First-principles data

Al5InAs2P4 (No. 1) / DFT-PBE (remark: doubtful) / electron effective mass m* 0.32 m_e
Al5AsP2Sb2 (No. 1) / DFT (LDA) (remark: doubtful: it includes the strain energy of another functional's geometry) / energy of mixing ΔE_mix (reference states: Al5As3Sb2 and Al5P3Sb2, both in space group C2) 0.715 meV per atom
Si2C (No. 227), (0 0 1) slab, 8.1 Å slab / DFT-PBEsol / specific surface energy 0.9 J/m2
Ti2WSi6 (No. 21), Mg_Ti center, sublattice concentration 1/8 / DFT-PBEsol / substitution energy 3.1 eV
InGa2Sn3 (No. 119) / PET-OMAD-S (machine-learned potential) (remark: doubtful: the cell and its end members may not have kept one structure) / energy of mixing ΔE_mix (reference states: GaSn and InSn, both in space group I-4m2) 12.3 meV per atom
InSn (No. 12), (1 0 0) slab, 10.8 Å slab / revPBE / WF 3.8 eV
zinc-blende ZnS (F-43m) / AM05 / Voigt–Reuss–Hill shear modulus 34.90 GPa / Young's modulus (Voigt–Reuss–Hill average) 90.71 GPa / elastic tensor component C11 103.7 GPa / elastic tensor component C12 61.22 GPa / elastic tensor component C44 48.69 GPa / Poisson's ratio νH in the Hill approximation 0.299; vs observed: shear modulus = 33 GPa (cubic, polycrystal, 293 K, isotropic average from single-crystal data), Young's modulus = 74.5 GPa (Cleartran), C11 = 107.9 GPa (cubic, single crystal, 298 K), C12 = 66.6 GPa (zincblende), C44 = 44.6 GPa (cubic), Poisson's ratio = 0.31 (cubic, polycrystal, 293 K)
ZrTi2FeNi2 (P21/m), (010) surface, 8.2 Å film / MACE-MPA-0 (machine-learned potential) (remark: doubtful) / specific surface energy 2.0 J/m2